Crystal	System	Method	Remark	Result
α-Al2O3 (0001) (hydroxylated, bridging OH: 15.3 nm⁻²)	O atom (bonded to C and Zr; one of 4 alike) of intact adsorbed Zr(OMe)4, coverage 0.73 per nm²	r²SCAN+rVV10	-	bond length O-C 1.39 Å; bond length O-Zr 1.95 Å; height above the adsorbate-free surface's top heavy atom 3.9 Å
bare anatase TiO2(101)	O atom (bonded to C, and to Ti of the surface; accepting an H bond from O) of intact adsorbed hexafluoroacetylacetone (enol), coverage 0.86 per nm²	r²SCAN+rVV10	at best metastable, as a reacted form is lower	bond length O-C 1.33 Å; bond length O-Ti (to the surface) 1.93 Å; hydrogen-bond length from H to its acceptor (accepted from O) 2.21 Å; height above the adsorbate-free surface's top heavy atom 1.1 Å
(111)-oriented bixbyite Y2O3 with a bare surface	O atom (in C5HF6O2; bonded to C, and to Y of the surface) of reacted hexafluoroacetylacetone (enol) (split into C5HF6O2 (on Y) and H (on O)), coverage 0.52 per nm²	r²SCAN+rVV10	other products may be lower	bond length O-C 1.25 Å; bond length O-Y (to the surface) 2.46 Å; height above the adsorbate-free surface's top heavy atom 0.7 Å
bare Ta(110)	O atom (in C4O4W; bonded to C, and to 3 Ta of the surface; one of 3 alike) of the adsorbed product of the step W(CO)5* → W(CO)4* + CO* (earlier: W(CO)6 dissociates at its bond to CO), coverage 0.81 per nm²	r²SCAN+rVV10	the product may have lower forms	bond length O-C 1.40 Å; shortest bond length O-Ta (to the surface) 2.24 Å; longest bond length O-Ta (to the surface) 2.31 Å; height above the adsorbate-free surface's top heavy atom 1.5 Å
(10-10) surface of AlN with one NH2 group bound to each outermost aluminum atom and one hydrogen atom to each outermost nitrogen atom	O atom (in C3H10AlN2O; bonded to C and Al; accepting 2 H bonds from N) of the adsorbed product of the step N-AlMe(OiPr)* + N2H4 → N-Al(OiPr)(NHNH2)* + CH4 (earlier: AlMe2(OiPr) monomer binds at N-H and loses Me as CH4), coverage 1.08 per nm²	r²SCAN+rVV10	the product may have lower forms	bond length O-C 1.41 Å; bond length O-Al 1.79 Å; shortest hydrogen-bond length from H to its acceptor (accepted from N) 1.96 Å; height above the adsorbate-free surface's top heavy atom 0.8 Å